orthorhombic K1 S1 Tl1 (space group Pnma)
functional: PET-OMat-S+D3(BJ) (machine-learned potential)
softest optical mode frequency at q = 0 (negative if unstable): 24.68 cm⁻¹

rhombohedral Al1 P1 Se1 Zn1 (space group R3m)
functional: PBEsol+U
softest optical mode frequency at q = 0 (negative if unstable): 76.83 cm⁻¹

rhombohedral Bi1 Cu1 Sn1 (space group R-3m)
functional: rVV10
softest optical mode frequency at q = 0 (negative if unstable): 43.62 cm⁻¹

trigonal C4 Si1 Ti2 W1 (space group P3m1)
functional: MACE-MPA-0 (machine-learned potential)
softest optical mode frequency at q = 0 (negative if unstable): 76.13 cm⁻¹

antiperovskite Lu3AlC, on the lattice of Lu3TlC
functional: PET-MAD-S 1.6 (machine-learned potential)
softest optical mode frequency at q = 0 (negative if unstable): 88.45 cm⁻¹

VHfCN (space group R3m)
functional: GGA-PBEsol
softest optical mode frequency at q = 0 (negative if unstable): 160.9 cm⁻¹

monoclinic Ba1 O5 Sn2 (space group C2/m)
functional: rigid-ion Morse (force field)
softest optical mode frequency at q = 0 (negative if unstable): 52.38 cm⁻¹

cubic Pd4 Sn1 U1 (space group F-43m)
functional: GGA-PBEsol
remark: doubtful
softest optical mode frequency at q = 0 (negative if unstable): -75.93 cm⁻¹

trigonal Be1 Mg1 Se6 Zn4 (space group P3m1)
functional: SevenNet-0 (machine-learned potential)
softest optical mode frequency at q = 0 (negative if unstable): 31.50 cm⁻¹

rhombohedral Bi1 Na2 O6 Ta1 (space group R3)
functional: MACE-MPA-0 (machine-learned potential)
softest optical mode frequency at q = 0 (negative if unstable): 17.54 cm⁻¹

C2H10N2O5 (space group P21212), at 4 GPa
functional: r2SCAN+D3(BJ)
softest optical mode frequency at q = 0 (negative if unstable): 71.22 cm⁻¹

monoclinic Au5 In1 Pd6 (space group P2/m)
functional: MACE-MPA-0 (machine-learned potential)
softest optical mode frequency at q = 0 (negative if unstable): 46.81 cm⁻¹

BaMg2Cd3 (space group P4/mmm)
functional: HSE
softest optical mode frequency at q = 0 (negative if unstable): 55.88 cm⁻¹

tetragonal Ba1 Cd6 Zn1 (space group P4/mmm)
functional: GGA-PBEsol
softest optical mode frequency at q = 0 (negative if unstable): 38.23 cm⁻¹

rhombohedral Fe6 Ir1 Si1 (space group R-3m)
functional: GGA-PBEsol
softest optical mode frequency at q = 0 (negative if unstable): 128.6 cm⁻¹

tetragonal Fe1 Ni4 Pt4 Ru1 (space group P4mm)
functional: PET-OMat-S (machine-learned potential)
softest optical mode frequency at q = 0 (negative if unstable): 43.66 cm⁻¹